Computed values

* monoclinic HfO2 (P21/c), (001) surface, 5.2 Å film: HSE06@PBE calculated E_gap 6.16 eV [experiment: bulk HfO2 (monoclinic, P21/c): band gap = 5.7 eV]
* WNbTe₃S, sheet: MACE-MPA-0 (machine-learned potential) ΔH_f -0.42 eV/atom
* tetragonal Fe2As (P4/nmm), (100) surface, 5.5 Å film: LDA work function Φ 4.63 eV
* GeBiSbTe₄ (R3m, rhombohedral), sheet, 1L: vdW-DF-C09 (remark: doubtful: it includes the strain energy of another functional's geometry) ΔH_f -0.10 eV/atom
* ordered W₀.₅Mo₀.₅Se₂ (Pmmn, orthorhombic), neutral Mo_{W}, 24-atom simulation cell, with respect to the elemental phases: vdW-DF2 (remark: doubtful: it includes the strain energy of another functional's geometry) ΔE_f -0.51 eV
* SnZnO₃ (C2/m, monoclinic): PBE+rVV10L (remark: doubtful: it includes the strain energy of another functional's geometry) ΔH_f -1.59 eV/atom
* BiSbSeTe₂ (R3m, rhombohedral), sheet, 3-layer slab: PBE+D3(BJ) calculated E_gap 0.29 eV
* FeB₄(010) surface (Pnnm, orthorhombic), thickness t = 10.5 Å: SCAN (remark: doubtful) work function Φ 5.85 eV
* Hg₂SnCdTeS₃ (I4/mmm, tetragonal): SevenNet-l3i5 (machine-learned potential) Γ-point frequency of the computational cell's topmost phonon branch 228.8 1/cm
* ZnMg₅O₆ (Cm, monoclinic), neutral V_{Mg} (site 4 of 5), 36-atom simulation cell: rev-vdW-DF2+U net μ_spin per cell 2 μB, largest atomic spin magnetic moment 0.183 μB
* NiCoB₂(001) surface (P2₁/m, monoclinic), thickness t = 10.7 Å: PBEsol work function Φ 4.71 eV
* SnZn₂SiO₆ (R3, rhombohedral): PBEsol longitudinal wave velocity of the polycrystalline aggregate 7.488 km s⁻¹, v_t (polycrystal) 4.029 km s⁻¹, θ_D from elastic constants 624.4 K